Computed values

| compound | space group | case | method | surface energy [J/m²] |
|---|---|---|---|---|
| ordered Ga0.2Al0.8As | Imm2, #44 | (100) facet, 6.0 Å film | MACE-MPA-0 (machine-learned potential) | 0.64 |